Calculated properties

compound  system  theory  remark  mean bond length of peroxide O bound to 3 cations (at the face with the lower vacuum level) [Å]  mean Bader charge of peroxide O bound to 3 cations (at the face with the lower vacuum level) [e]
freestanding (100)-oriented tetragonal ZrO₂ (P42/nmc) thin film with a thickness of 8 cation layers  indices referred to a 3.6 × 3.6 × 5.2 Å cell, 3 O adsorbed as peroxide per 37 Å² surface cell on each side  r2SCAN+rVV10  not checked against measurements; it may have no barrier to the lower form; only metastable  2.18  -0.79